DFT results

| crystal | system | functional | remark | packing density with the lowest energy per molecule (out of 3.81, 4.36 and 5.09) [molecules/nm²] |
|---|---|---|---|---|
| bare Pd(111) | ordered monolayer of the carboxylic acid C7H6O2 (R-COOH → RCOO* + ½ H2, R = phenyl) | r²SCAN+rVV10 on rev-vdW-DF2 geometries | this kind of calculation missed its lab check; r2SCAN+rVV10's magnetism here may be an artefact; at one density or more, without spin, though the layer may be magnetic | 5.09 |